(110) cubic InN surface, 7.1 Å film / PET-OMat-S (machine-learned potential) / surface energy γ: 1.30 J/m^2
(001) tetragonal Cs2AgF4 surface, 14.8 Å film / DFT (r2SCAN) (remark: doubtful: it includes the strain energy of another functional's geometry) / surface energy γ: 0.12 J/m^2
(0001) hcp Au surface, 12.2 Å film / DFT (LDA) (remark: doubtful: it includes the strain energy of another functional's geometry) / surface energy γ: 1.53 J/m^2; vs lab value: Au (Fm-3m): mean surface energy 1.4 J/m² (solid-vapor)
(001) TiGeSi surface [C2/c], 6.5 Å film / DFT (LDA) (remark: doubtful: it includes the strain energy of another functional's geometry) / surface energy γ: 2.10 J/m^2